Simulation summary

In4SeS5 (Cm)
functional: rVV10
V/N: 24.3 Å³/atom